PBEsol run on Ta2NbN3 [P-6m2], S substituting for N (next to 3 Nb and 3 Ta), 1 in 12 (remark: doubtful: it includes the strain energy of another functional's geometry) finished: energy of substitution = 2.51 eV